formula	symmetry	system	theory	remark	result
FeZrBr$_{6}$	C2/m	Te substituting for Br (site 2 of 2), substituted fraction x = 1/24	optB88-vdW+U	-	net spin moment of the cell 1.001 μB
BaCrP$_{2}$O$_{7}$	P$\bar{1}$	neutral vacancy on the O sublattice (site 6 of 7), 44-atom supercell	AM05	-	net spin moment of the cell 16 μB; largest spin moment on one atom 3.789 μB
Ga$_{5}$Al$_{2}$As$_{4}$Sb$_{3}$	P1	neutral Sb-on-Al antisite (next to 3 As and 1 Sb), 42-atom supercell	DFT-LDA	doubtful	net spin moment of the cell 0.294 μB; largest spin moment on one atom 0.076 μB
MnGa$_{2}$S$_{2}$Se$_{2}$	P1	In substituting for Ga (site 2 of 2), substituted fraction x = 1/10	GGA-PBEsol	-	net spin moment of the cell 25 μB; largest spin moment on one atom 4.116 μB
LaScTl2Se4	P2/m	neutral La-on-Tl antisite (site 1 of 2), 32-atom cell	DFT-LDA	doubtful	net spin moment of the cell 0.000 μB
post-perovskite MgGeO3	Cmcm	Mn substituting for Mg, 1 in 6	GGA-PBEsol	-	net spin moment of the cell 5 μB; largest spin moment on one atom 4.420 μB
Li$_{5}$NbO$_{5}$	C2/c	neutral vacancy on the Nb sublattice, 44-atom supercell	r2SCAN+D3(BJ)	-	net spin moment of the cell 3 μB; largest spin moment on one atom 0.727 μB
LiIO3	P3	neutral I vacancy, 30-atom cell	mBJ	-	net spin moment of the cell 1 μB; largest spin moment on one atom 0.133 μB